Computed values

According to transition-state theory on optB88-vdW//r²SCAN+rVV10 (no better than guessing on published processes), the initial uptake of tetrakis(dimethylamido)hafnium after the inhibitor butanal (100 Pa; a full layer wherever it stays) on clean W(110) vs. hydroxylated m-ZrO2(-111) with 4.5 bridging OH/nm² (gas-phase precursor at a pressure of 10 Pa) (remark: r2SCAN+rVV10 missed its lab check on sticking probabilities; first steps on ideal surfaces, not a film's selectivity; this approach missed its lab check on selectivity; uptake on W(110) may be too high; uptake on ZrO2 is rough) has a log10 of the ratio of the uptake rate on W(110) to that on ZrO2 at 150 °C of -16.1, a log10 of the ratio of the uptake rate on W(110) to that on ZrO2 at 250 °C of -15.1 and a log10 of the ratio of the uptake rate on W(110) to that on ZrO2 at 350 °C of -14.3.